Computed values

Compound; System; Method; Remark; Layer 2 character of the conduction-band minimum (bottom layer = 1) [%]; Layer 3 character of the conduction-band minimum (bottom layer = 1) [%]
MoS2 (3 ML, layer sequence AbA BcB AbA); stacking notation starts at the bottom, capitals mark anions; rev-vdW-DF2 with spin-orbit coupling; not checked against measurements; 39; 31
3-layer stack of GaSe in AbbA BaaB AbbA stacking; stacking notation starts at the bottom, capitals mark anions; r2SCAN+rVV10; not checked against measurements; 41; 30
stack of MoS2, MoS2 and WS2 (bottom to top) in AbA BcB AbA stacking; site order bottom to top, uppercase = anion, coherently strained layers; HSE06 on r2SCAN+rVV10 geometries; not checked against measurements; 0.00; 0.00
WS2 (3 ML, layer sequence AbA BcB AbA); stacking notation starts at the bottom, capitals mark anions; rev-vdW-DF2 with spin-orbit coupling; not checked against measurements; 38; 31
stack of α-In2Se3 (fourfold side up), α-In2Se3 (fourfold side down) and α-In2Se3 (fourfold side down) (bottom to top) in AcBbA BaAcB AbBcA stacking; stacking notation starts at the bottom, capitals mark anions; rev-vdW-DF2 with spin-orbit coupling; "not checked against measurements; rough, as the gap is nearly or fully closed"; 4; 92
a stack of MoSe2, WSe2 and WSe2 (bottom to top) in AbA BcB CbC stacking; sites lettered from the bottom, anions in capitals, strained to a common lattice; r2SCAN+rVV10; not checked against measurements; 0.00; 0.00
3-layer-thick H-MoTe2 film stacked AbA-CaC-AbA; stacking notation starts at the bottom, capitals mark anions; rev-vdW-DF2 with spin-orbit coupling; not checked against measurements; 56; 22
stack of α-In2Se3-type In2S3 (fourfold side up), α-In2Se3-type In2S3 (fourfold side down) and α-In2Se3-type In2S3 (fourfold side down) (bottom to top) in AcBbA BaAcB AbBcA stacking; stacking notation starts at the bottom, capitals mark anions; rev-vdW-DF2 with spin-orbit coupling; "not checked against measurements; rough, as the gap is nearly or fully closed"; 11; 80
3-layer stack of GaS in AbbA BccB CbbC stacking; stacking notation starts at the bottom, capitals mark anions; r2SCAN+rVV10; not checked against measurements; 55; 29
a 3-layer stack of MoSi2N4 in AbBcBbA CaAbAaC AcCbCcA stacking; sites lettered from the bottom, anions in capitals; HSE06 on r2SCAN+rVV10 geometries; not checked against measurements; 0.00; 0.00
stack of α-In2Se3-type Ga2Se3 (fourfold side down), α-In2Se3-type Ga2Se3 (fourfold side up) and α-In2Se3-type Ga2Se3 (fourfold side down) (bottom to top) in AbBcA BaCcB CaAbC stacking; stacking notation starts at the bottom, capitals mark anions; HSE06 on r2SCAN+rVV10 geometries; not checked against measurements; 46; 39
a 3-layer stack of WSi2N4 in AbBcBbA CaAbAaC AcCbCcA stacking; sites lettered from the bottom, anions in capitals; HSE06 on r2SCAN+rVV10 geometries; not checked against measurements; 0.00; 0.00
3L-WSe2 with AbA/CaC/AbA stacking order; stacking notation starts at the bottom, capitals mark anions; r2SCAN+rVV10; not checked against measurements; 55; 22
a 3-layer stack of InSe in AbbA BccB CaaC stacking; sites lettered from the bottom, anions in capitals; r2SCAN+rVV10; not checked against measurements; 40; 32